Calculated properties

Formula & Space group & System & Functional & Remark & Result \\
\hline
bcc Ta & - & H hopping between interstitial positions, path: the lowest for long-range travel & DFT (PBEsol) & - & migration barrier 0.18 eV \\
amorphous InGaO_x (In/Ga = 1/1) & - & O atom (neighbours Ga at 1.87 Å (which has 4 O), Ga at 1.89 Å (5 O), In at 2.02 Å (5 O)), quenched, defect-free, sample ID 3, 1 eV broadening applied, energy calibrant: measured ZnO peak & r2SCAN with half a core hole & not checked against measurements; a learned potential made the glass & peak cross-section of the O K-edge absorption (1st of 3 peaks) 1.11 Mb; peak cross-section of the O K-edge absorption (2nd of 3 peaks) 0.96 Mb; peak cross-section of the O K-edge absorption (3rd of 3 peaks) 0.43 Mb \\
4-atom Ru cluster on β-Si$_3$N$_4$(10$\bar{1}$0) with 4.5 NH$_2$ and 4.5 NH per nm² & - & lowest-energy isomer identified, without surface reaction & r2SCAN+rVV10 & this method missed its lab check; may include a change of the surface itself & energy per atom relative to the bulk metal 3.10 eV; binding energy per atom against free atoms (positive if bound) 3.57 eV; energy to split into adsorbed clusters of 2 and 2 atoms 3.94 eV \\
a shorted capacitor of polar (Pca21) Hf0.5Zr0.5O2 (001) between N-ended NbN(111) electrodes & - & 8 cation planes thick, ordered alloy, rock-salt NbN strained to fit the film, abrupt single-domain model, polarization counted from cubic fluorite, at the interface that the polarization points toward & r2SCAN+rVV10 & not checked against measurements; an electrode reconstructed; the film reconstructed here & areal density of contacts from the film's Zr to the electrode's N 7.6 per nm²; shortest length of contacts from the film's Zr to the electrode's N 2.22 Å; mean length of contacts from the film's Zr to the electrode's N 2.50 Å; areal density of contacts from the film's Zr to the electrode's Nb 11.4 per nm²; shortest length of contacts from the film's Zr to the electrode's Nb 3.07 Å; mean length of contacts from the film's Zr to the electrode's Nb 3.57 Å \\
gas-phase reaction GaH2Cl → GaH + HCl & - & - & transition-state theory on ωB97M-V//PBE0-D3(BJ) & not checked against measurements & log10 of the high-pressure rate constant in s⁻¹ (200 °C) -11.3; log10 of the high-pressure rate constant in s⁻¹ (300 °C) -6.9; log10 of the high-pressure rate constant in s⁻¹ (400 °C) -3.8 \\
gaseous methoxo(methyl)bis(methylcyclopentadienyl)hafnium (Hf(MeCp)2Me(OMe)) & - & C atom (bonded to 3 C and Hf; one of 2 alike), free molecule & PBEsol ΔSCF on r2SCAN+rVV10 geometries & its lab check passed, but lacked some of these elements & core-level C 1s binding energy (from the vacuum level, calibrated to one measured line) 290.10 eV; core-level C 1s binding-energy shift (relative to C bonded to 4 H in gaseous CH4) -0.74 eV \\
bare ($\bar{1}$11) surface of monoclinic HfO$_2$ & - & Si atom (in SiH3; bonded to 3 H, and to 2 Hf of the surface) of reacted Si2H6 (split into SiH3 (on O) and SiH3 (on Hf)), coverage = 0.76/nm2 & HSE06 ΔSCF on r2SCAN+rVV10 geometries & its lab check passed, but had no case like this; other products may be lower & core-level Si 2p3/2 binding energy (from the vacuum level of the adsorbate-free surface, calibrated to one measured line) 104.56 eV \\
SiHN(C(CH$_3$)(NCH$_3$))(CH$_3$)* → SiN(C(CH$_3$)(NCH$_3$))(CH$_3$)* + H* on the Ni/Si-terminated NiSi(111) surface & - & - & harmonic transition-state theory on r2SCAN+rVV10//rev-vdW-DF2 & the same calculation in rev-vdW-DF2 missed its lab check on barriers; the surface itself rearranges & log10 of the backward rate constant in s⁻¹ (300 °C, per site at unit coverages) 4.3 \\
gas-phase reaction Si2H6 + HF → SiH2(SiH3)F + H2 & - & - & ωB97M(2)//PBE0-D3(BJ) & not checked against measurements; the barrier from the reactants' complex may be much higher & activation enthalpy at 298 K (one step, from separated reactants) 135.5 kJ/mol \\
nitrogen incorporated in place of oxygen in an amorphous oxide of In, Ga and Zn in the atomic ratio 5:1:6 & - & mean across sites, E$_F$ at CBM, reservoirs ½N$_2$ and ½O$_2$ & DD-PBE0 & a learned potential made the glass; not checked against measurements, and a related check on crystals missed & formation energy (charge +1) 5.49 eV; formation energy (charge -1) 3.86 eV \\
gas-phase reaction Al(C2H5)2(EtCp) → Al(C2H5)2 + EtCp & - & - & rev-vdW-DF2//PBE0-D3(BJ) & not checked against measurements & reaction enthalpy at 298 K 305.3 kJ/mol \\
low-quartz SiO$_2$ (0001) surface covered with geminal silanols at 9.7 OH groups per nm² & - & etch step (*O)Si(OH)3 + H2O(g) → *OH + Si(OH)4(g) (H2O breaking the last Si-O back bond; once the site has reacted with 1 H2O), A$_{cell}$ = 1.44 nm² & r2SCAN+rVV10 & - & change in the cell's outward dipole (after the step, with any gaseous product gone, from the surface before the step) 0.05 e Å \\
CoSi2 & Fm-3m & Ar on Si's site & DFT (PBEsol) & not checked against measurements & formation energy relative to that of Ar's most stable site (extreme Co-rich limit, where a native defect costs no energy) 0.06 eV; formation energy relative to that of Ar's most stable site (extreme Si-rich limit, where a native defect costs no energy) 1.34 eV; formation energy relative to that of Ar's most stable site (chemical potentials midway between their two extremes) 0.70 eV \\
gas-phase reaction RuH(PF$_3$)$_4$⁻ → Ru(PF$_3$)$_4$⁻ + H & - & - & ωB97M-V//ωB97X-D3(BJ) & not checked against measurements & dissociation energy at 0 K 3.33 eV \\
gaseous ZnEt(SMe) & - & name: ethyl(methanethiolato)zinc & ωB97M-V without VV10//ωB97X-D3(BJ) & not checked against measurements & mean static electronic polarizability 13.1 Å³ \\
fluorine incorporated in place of oxygen in an amorphous oxide of In, Ga and Zn in the atomic ratio 1:2:1 & - & O site originally coordinated by Ga (1.83 Å), In (2.06 Å) and Zn (2.19 Å), E$_F$ at the CBM, referenced to ½F$_2$ and ½O$_2$ & HSE06 (relaxed in HSE06) & a learned potential made the glass; not checked against measurements; one site in one model; may include the glass's own relaxation & formation energy (charge +1) -1.19 eV \\
Rh deposition reaction RhH(CO)$_4$ (g) + 9/2 O$_3$ (g) → Rh (s) + 4 CO$_2$ (g) + 9/2 O$_2$ (g) + 1/2 H$_2$O (g) & - & - & ωB97M-V with measured sublimation enthalpies & this method missed its lab check & reaction enthalpy at 298 K -20.70 eV \\
a-InGaZnO (In:Ga:Zn = 1:3:2) & - & O atom (bonded to 1 In, 1 Ga and 2 Zn; 2.59 Å from the defect) at an O vacancy holding one H (charge +1; as H on metal; the missing O was bonded to 1 In and 2 Ga; nearest metals Ga at 1.9 Å, Ga at 1.9 Å, In at 2.7 Å, Zn at 3.4 Å and In at 3.5 Å) & DFT (r2SCAN) & not checked against measurements; a learned potential made the glass; without the cell's charged background, about 0.2 eV higher per unit of positive charge; with the core hole its sign may differ & initial-state O 1s binding-energy shift (relative to its element's mean in the defect-free film) 0.85 eV; initial-state O 1s binding-energy shift (relative to the same atom without the defect) 0.29 eV \\
gaseous GeF4(OH2)⁺ & - & doublet, in loosely held pieces, cation of: aquatetrafluorogermanium & ωB97X-D3(BJ) & DFT may falsely share the charge between the ion's pieces & zero-point energy 0.803 eV; lowest harmonic wavenumber 29 cm-1; highest harmonic wavenumber 3538 cm-1 \\
gas-phase dissociative ionization e⁻ + Ga(NMe3) → Ga⁺ + NMe3 + 2 e⁻ & - & - & CCSD(T)//ωB97X-D3(BJ) & not checked against measurements & thermochemical threshold energy at 0 K 6.48 eV \\
clean molybdenum (110) surface & - & reaction acetone → C3H5O* + H* (by C-H scission), at a gas pressure of 10 Pa, in a 1.12 nm² simulation cell & transition-state theory on optB88-vdW//r2SCAN+rVV10 & r2SCAN+rVV10 missed its lab check on sticking probabilities & log10 of the reverse rate constant in s⁻¹ (250 °C) 3.5; log10 of the reaction probability per collision (250 °C) 0.0 \\
amorphous InZnO_x (In/Zn = 2/1) & - & In atom (bonded to 5 O; 2.99 Å from the defect) at an O vacancy holding one H (charge +1; as H on metal; the missing O was bonded to 4 In; nearest metals In at 2.1 Å, In at 2.2 Å, In at 2.6 Å, In at 3.0 Å and In at 3.5 Å) & HSE06 on r2SCAN geometries & such values missed their lab check, which had only other elements; a learned potential made the glass & quadrupole coupling C_Q of ¹¹⁵In -282 MHz \\
amorphous GaZnO_x (Ga/Zn = 5/1) & - & Ga atom (bonded to 5 O at 1.84 to 2.18 Å), sample 2, generated by quenching, no defect introduced & r2SCAN with semicore states & such values missed their lab check; a learned potential made the glass; the sign means little, as η is near 1 & quadrupole coupling C_Q of ⁷¹Ga 16.4 MHz \\
an O vacancy near the interface of Hf0.5Zr0.5O2/SiO2 on Si(001) & - & 1.8 Å into the amorphous Hf0.5Zr0.5O2 from interface 3, the second interface of SiO2 with Hf0.5Zr0.5O2, at a site bonded to 1 Hf + 1 Si, Fermi level at the VBM of Si, against O2 molecules & hybrid DFT (HSE06) & one site in one model; not converged with the cell's size; a lower structure may be missing; not checked against measurements & formation energy (charge +2) 6.38 eV \\